Calculated properties

Compound	Symmetry	Case	Method	Remark	Lowest zone-center optical phonon frequency (negative if imaginary) [1/cm]
α-LaC₂	-	+1.6% uniaxial strain along [001]	GGA-PBEsol	-	295.9
ZnHgSTe	#115	-	Stillinger-Weber (force field)	-	46.08
lonsdaleite (C)	-	+2% biaxial strain in the (0001) plane, other dimensions held	GGA-PBEsol	-	507.7
GaYScN₃	#156	-	PET-OMAD-S (machine-learned potential)	-	94.77
InN	-	-	GGA-PBEsol	-	78.84
ZnCdAsBr	#160	-	PBE+D3(BJ)	-	16.08
PbZrSr₂O₆	#38	-	SevenNet-0+D3(BJ) (machine-learned potential)	-	-51.91
Zn₃SeTe₂	#36	-	SevenNet-l3i5 (machine-learned potential)	-	35.60
Ga₂TeSe	#160	-1.5% biaxial strain in the (0001) plane, other dimensions held	PBE+D3(BJ)	-	49.47
PbAl₂	#139	-	rev-vdW-DF2	doubtful: it relaxed to a cell whose proportions differ from the given one's by over 8%	24.72
W₂MoTa	#216	-	rev-vdW-DF2	-	170.3
As₃Sb	#6	-	GGA-PBEsol	-	62.73